First-principles data

BaY4Ga5 (space group Cmcm), element: Y by r2SCAN, with a core hole → mean E_B(Y 3d5/2) with the core hole included 155.85 eV, largest Y 3d5/2 core-level shift between any two sites 0.08 eV